tetragonal Zn2Ni9Sb (space group P4/mmm, tetragonal), P(Sb), 1/4 substitution | DFT (r2SCAN) | unit-cell edge length a: 3.577 Å | c lattice constant: 10.65 Å | average of the 12 shortest interatomic distances from the doping site: 2.482 Å | change in average atomic volume: -1.553 %
La4Zn3Si5 (space group P-6m2), Hg substituting for Zn (site 2 of 2), 1 in 9 | DFT (r2SCAN) | unit-cell edge length a: 4.210 Å | c lattice constant: 17.56 Å | average of the 3 shortest interatomic distances from the doping site: 2.534 Å | change in average atomic volume: 0.939 %
AgCu2VSe4 (space group P-42m) | DFT (r2SCAN) | unit-cell edge length a: 5.612 Å | c lattice constant: 6.080 Å
orthorhombic Cd3MgO4 (space group Cmmm, orthorhombic) | DFT (r2SCAN) | unit-cell edge length a: 6.524 Å | b: 9.218 Å | c lattice constant: 3.245 Å | calculated density: 7.242 g/cc | avg. NN distance rNN: 2.248 Å | mean interatomic distance between cadmium and its 6 nearest neighbouring atoms: 2.336 Å
NbTeBr3 (space group P2/c) | r²SCAN+D3(BJ) | unit-cell edge length a: 6.668 Å | b: 7.177 Å | c lattice constant: 12.61 Å
monoclinic CaSrI4 (space group P2/m, monoclinic) | r²SCAN+D3(BJ) | unit-cell edge length a: 7.008 Å | b: 4.605 Å | c lattice constant: 8.018 Å
trigonal WTaC (space group P-3m1, trigonal), Nb(Ta) (site 2 of 2), doped with 25% niobium | DFT (r2SCAN) | unit-cell edge length a: 3.086 Å | c lattice constant: 19.15 Å | average of the 3 shortest interatomic distances from the doping site: 2.187 Å | change in average atomic volume: 0.277 %
delafossite CuScO2 (space group R-3m, rhombohedral), Ag(Sc), doped with 14.3% silver | DFT (r2SCAN) | unit-cell edge length a: 3.232 Å | c lattice constant: 17.22 Å | average of the 6 shortest interatomic distances from the doping site: 2.288 Å | change in average atomic volume: 1.203 %
rhombohedral In7Te10 (space group R32, rhombohedral), Sn(In) (site 1 of 3), 1/14 substitution | DFT (r2SCAN) | unit-cell edge length a: 15.31 Å | c lattice constant: 19.23 Å | average of the 4 shortest interatomic distances from the doping site: 2.950 Å | change in average atomic volume: 0.636 %
monoclinic CoFeP4 (space group P2/m, monoclinic) | DFT (PBEsol) | unit-cell edge length a: 4.880 Å | b: 2.745 Å | c lattice constant: 5.552 Å
tetragonal MoWNb2 (space group P4/mmm, tetragonal) | DFT (r2SCAN) | unit-cell edge length a: 3.221 Å | c lattice constant: 6.449 Å | calculated density: 11.55 g/cc | avg. NN distance rNN: 2.789 Å | shortest interatomic distance: 2.787 Å
Co5Ge3 (space group P63/mcm), Al substituting for Ge, 1 in 12 | DFT (r2SCAN) | unit-cell edge length a: 6.883 Å | c lattice constant: 4.745 Å | average of the 9 shortest interatomic distances from the doping site: 2.446 Å | change in average atomic volume: 0.039 %